Simulation summary

formula	symmetry	case	theory	remark	result
bilayer of GaSe-type GaInS2 (S-Ga-In-S from the bottom) in AbbA AbbA stacking	-	sites lettered from the bottom, anions in capitals	DFT (LDA)	not checked against measurements	E<sub>rel</sub> (reference: AbbA BccB stacking) 63.89 meV per unit cell; distance from the top atomic plane of the lower layer to the bottom atomic plane of the upper layer 3.645 Å; electrostatic potential offset between vacuum plateaus (top minus bottom) -710.4 mV
amorphous In-Ga-Zn oxide (In:Ga:Zn = 5:1:6)	-	In atom (bonded to 5 O; 3.41 Å from the defect) at interstitial H (charge -1; as H on metal; nearest metals Zn at 1.6 Å, Zn at 1.9 Å, In at 2.0 Å, Zn at 2.2 Å and In at 3.4 Å)	LAK on r2SCAN geometries	such values missed their lab check, which had only other elements; a learned potential made the glass; usually not the lowest form at this charge	quadrupole coupling constant C_Q of ¹¹⁵In 169 MHz
H interstitial in 3:1:2 (In:W:Zn) amorphous In-W-Zn oxide	-	charge -1, with H bonded to Zn at 1.70 Å, In at 1.77 Å, and 2.63 Å from the nearest O	DFT-r2SCAN	a learned potential made the glass; this method's wavenumbers just missed their lab check	highest harmonic wavenumber of H 1794 cm^-1; Q<sub>B</sub>(H) -0.38 e
α-AlF<sub>3</sub>(01-12) at its sixfold-coordinated site	-	ligand transfer F* + SiCl(CH3)3 → Cl* + SiF(CH3)3, which hands Cl to a top Al atom (originally bonded to 6 F), 1.92 nm² cell	r2SCAN+rVV10	not checked against measurements; the product has a lower form	net reaction energy including product desorption, relative to the separated reactants 0.72 eV; desorption energy of the product molecule 1.50 eV
ZrO<sub>2</sub>:Ga (Pca2₁, 12.5% cation-site substitution, 3.12% of O sites vacant for charge balance)	-	clamped to the polar phase's (001) plane at -2% biaxial strain, in its own lowest orientation, one quasi-random Zr28Ga4O62 cell	r2SCAN+rVV10	not checked against measurements	calculated bandgap energy (counting any defect levels) 4.26 eV
SrF2(111)	-	reaction Sr* + 2 F* + PEt3(g) → Sr vacancy + SrF2(PEt3)(g) at a top Sr atom (originally bonded to 7 F), 1.29 nm² cell	ωB97M-V//r2SCAN+rVV10	not checked against measurements	energy of the overall reaction per atom removed 6.06 eV
ScAl<sub>3</sub>	Pm-3m	vacancy-assisted osmium migration, on Al's site, paired with a vacancy of Al, rich limits set by the pure elements or spontaneous vacancies, ignoring other compounds	DFT-r2SCAN	this method missed its lab check; diffusion in real samples may be far faster	Al-rich activation energy for diffusion via equilibrium vacancies 3.86 eV; Sc-rich activation energy for diffusion via equilibrium vacancies 3.21 eV
amorphous In-Zn oxide (In:Zn = 1:2)	-	O atom (bonded to 4 Zn; 3.11 Å from the defect) at interstitial H (charge -1; as H on metal; nearest metals Zn at 1.6 Å, In at 2.2 Å, Zn at 2.4 Å, Zn at 3.1 Å and In at 3.3 Å)	HSE06 on r2SCAN geometries	such values missed their lab check; a learned potential made the glass; usually not the lowest form at this charge	¹⁷O quadrupole coupling constant (C_Q) 2.78 MHz